Simulation summary

[DD-RSH-CAM with spin-orbit coupling] tetragonal In2S3 (space group I41md): calculated energy band gap = 3.72 eV; vs lab value: In2S3 (β, I41/amd): band gap 2.0 eV
[DFT-HSE06] tetragonal AgHg2InS4 (space group I-42m): calculated energy band gap = 0.87 eV
[DFT-HSE06] monoclinic Cd2BeTe3 (space group Cc): calculated energy band gap = 2.26 eV
[DFT-HSE06] NaMgScMoO6 (space group P21): calculated energy band gap = 4.16 eV
[DD-r2SCANH with spin-orbit coupling] rhombohedral Cd2GeI6 (space group R-3m): calculated energy band gap = 3.05 eV
[r2SCAN+U] Sr2CoSi2O7 (space group P-421m): calculated energy band gap = 3.68 eV
[DFT-HSE06] SrPb2SnTe4 (space group R-3m): calculated energy band gap = 1.17 eV
[DFT-r2SCAN] monoclinic SmGd3Al4O12 (space group Pm) (remark: 4f levels left out): calculated energy band gap = 4.77 eV